DFT results

Y6IrSi2 [P-62m] / r2SCAN / iridium electric field gradient (Vzz): 13.7 ×10²¹ V/m² / asymmetry parameter of the electric field gradient at Ir: 0.00 / absolute value of eQV_zz/h at the iridium nucleus: 270 MHz / Ir NQR frequency ν_NQR (highest line): 135 MHz
Y2CoFeO6 [C2/m] / r2SCAN+U / iron electric field gradient (Vzz): -1.43 ×10²¹ V/m² / asymmetry parameter of the electric field gradient at Fe: 0.79
Nb2PtAu [I4/mmm] / r2SCAN / platinum electric field gradient (Vzz): -16.9 ×10²¹ V/m² / asymmetry parameter of the electric field gradient at Pt: 0.00
SrLaAuTeSe2 [Cmcm] / r2SCAN+rVV10 / gold electric field gradient (Vzz): 7.44 ×10²¹ V/m² / asymmetry parameter of the electric field gradient at Au: 0.55 / absolute value of eQV_zz/h at the gold nucleus: 98.5 MHz / Au NQR frequency ν_NQR (highest line): 51.6 MHz
Ti5PtSb2 [I4/mcm] / r2SCAN / platinum electric field gradient (Vzz): -11.3 ×10²¹ V/m² / asymmetry parameter of the electric field gradient at Pt: 0.00
SrIrPdGa2 [P4/nmm] / r2SCAN / iridium electric field gradient (Vzz): -10.1 ×10²¹ V/m² / asymmetry parameter of the electric field gradient at Ir: 0.00
BaAuZn2 [Cmcm] / r2SCAN / barium electric field gradient (Vzz): -9.25 ×10²¹ V/m² / gold electric field gradient (Vzz): 27.7 ×10²¹ V/m² / asymmetry parameter of the electric field gradient at Au: 0.37
La2Pd3PtGa2 [P3m1] / r2SCAN / platinum electric field gradient (Vzz): 20.7 ×10²¹ V/m² / asymmetry parameter of the electric field gradient at Pt: 0.00
YScPtAg [P4mm] / r2SCAN / platinum electric field gradient (Vzz): -8.09 ×10²¹ V/m² / asymmetry parameter of the electric field gradient at Pt: 0.00
Ca2Ir3O9 [Im-3] / r2SCAN / iridium electric field gradient (Vzz): 13.7 ×10²¹ V/m² / asymmetry parameter of the electric field gradient at Ir: 0.35
K4AuO4 [I4/m] / r2SCAN / gold electric field gradient (Vzz): 9.06 ×10²¹ V/m² / asymmetry parameter of the electric field gradient at Au: 0.00
BaNiPtGe2 [I-4m2] / r2SCAN / platinum electric field gradient (Vzz): 9.37 ×10²¹ V/m² / asymmetry parameter of the electric field gradient at Pt: 0.00
YPtZn4 [Cmcm] / r2SCAN / platinum electric field gradient (Vzz): -17.7 ×10²¹ V/m² / asymmetry parameter of the electric field gradient at Pt: 0.30
AuSbSe [Pca21] / r2SCAN+rVV10 / gold electric field gradient (Vzz): 24.6 ×10²¹ V/m² / asymmetry parameter of the electric field gradient at Au: 0.26 / absolute value of eQV_zz/h at the gold nucleus: 325 MHz / Au NQR frequency ν_NQR (highest line): 164 MHz
Ir4PdAl5 [P4/mmm] / r2SCAN / palladium electric field gradient (Vzz): 0.64 ×10²¹ V/m² / absolute value of eQV_zz/h at the palladium nucleus: 10.2 MHz / Pd NQR frequency ν_NQR (highest line): 3.05 MHz
Sc4CoPt2Zn [R-3m] / r2SCAN / platinum electric field gradient (Vzz): -1.23 ×10²¹ V/m² / asymmetry parameter of the electric field gradient at Pt: 0.37
Ag2Au [Cmcm] / r2SCAN / gold electric field gradient (Vzz): -1.57 ×10²¹ V/m² / asymmetry parameter of the electric field gradient at Au: 0.39 / absolute value of eQV_zz/h at the gold nucleus: 20.7 MHz / Au NQR frequency ν_NQR (highest line): 10.6 MHz
Y2IrIn8 [P4/mmm] / r2SCAN / iridium electric field gradient (Vzz): 3.70 ×10²¹ V/m² / asymmetry parameter of the electric field gradient at Ir: 0.00 / absolute value of eQV_zz/h at the iridium nucleus: 73.0 MHz / Ir NQR frequency ν_NQR (highest line): 36.5 MHz
Zr3Co2PtAl3 [P-62m] / r2SCAN / platinum electric field gradient (Vzz): 23.9 ×10²¹ V/m² / asymmetry parameter of the electric field gradient at Pt: 0.00
LaPt2In [R-3m] / r2SCAN / platinum electric field gradient (Vzz): 20.7 ×10²¹ V/m² / asymmetry parameter of the electric field gradient at Pt: 0.00
Sc4AuAsTe2 [P2/m] / r2SCAN / gold electric field gradient (Vzz): -27.0 ×10²¹ V/m² / asymmetry parameter of the electric field gradient at Au: 0.00 / absolute value of eQV_zz/h at the gold nucleus: 358 MHz / Au NQR frequency ν_NQR (highest line): 179 MHz
TiPtGa2 [P4/mmm] / r2SCAN / platinum electric field gradient (Vzz): 10.6 ×10²¹ V/m² / asymmetry parameter of the electric field gradient at Pt: 0.00
Y3AuSn3 [C2/m] / r2SCAN / gold electric field gradient (Vzz): 7.34 ×10²¹ V/m² / asymmetry parameter of the electric field gradient at Au: 0.41 / absolute value of eQV_zz/h at the gold nucleus: 97.1 MHz / Au NQR frequency ν_NQR (highest line): 49.9 MHz
Ni8Ir2Ga [C2/m] / r2SCAN / iridium electric field gradient (Vzz): 3.15 ×10²¹ V/m² / asymmetry parameter of the electric field gradient at Ir: 0.64 / absolute value of eQV_zz/h at the iridium nucleus: 62.1 MHz / Ir NQR frequency ν_NQR (highest line): 33.1 MHz
Mo2CoIr [Pmm2] / r2SCAN / iridium electric field gradient (Vzz): -4.90 ×10²¹ V/m² / asymmetry parameter of the electric field gradient at Ir: 0.67
Ca8NiZn2 [C2/m] / r2SCAN / nickel electric field gradient (Vzz): -2.14 ×10²¹ V/m² / asymmetry parameter of the electric field gradient at Ni: 0.15 / absolute value of eQV_zz/h at the nickel nucleus: 8.36 MHz / Ni NQR frequency ν_NQR (highest line): 4.20 MHz / zinc electric field gradient (Vzz): -1.54 ×10²¹ V/m² / asymmetry parameter of the electric field gradient at Zn: 0.38
Ba2IrZnN [P4/mmm] / r2SCAN+rVV10 / iridium electric field gradient (Vzz): -55.5 ×10²¹ V/m² / asymmetry parameter of the electric field gradient at Ir: 0.00
La5Pt2 [C2/c] / r2SCAN / platinum electric field gradient (Vzz): 25.8 ×10²¹ V/m² / asymmetry parameter of the electric field gradient at Pt: 0.82
Ca3CoIrO6 [C2/c] / r2SCAN+U / iridium electric field gradient (Vzz): -29.3 ×10²¹ V/m² / asymmetry parameter of the electric field gradient at Ir: 0.66
Ca2NiPtSn4 [Amm2] / r2SCAN / platinum electric field gradient (Vzz): -8.42 ×10²¹ V/m² / asymmetry parameter of the electric field gradient at Pt: 0.56
Sc3Ni2Ir [P-3m1] / r2SCAN / iridium electric field gradient (Vzz): -1.02 ×10²¹ V/m² / asymmetry parameter of the electric field gradient at Ir: 0.00 / absolute value of eQV_zz/h at the iridium nucleus: 20.1 MHz / Ir NQR frequency ν_NQR (highest line): 10.0 MHz
Y4AuZn3 [P4/mmm] / r2SCAN / gold electric field gradient (Vzz): -8.75 ×10²¹ V/m² / asymmetry parameter of the electric field gradient at Au: 0.00 / absolute value of eQV_zz/h at the gold nucleus: 116 MHz / Au NQR frequency ν_NQR (highest line): 57.9 MHz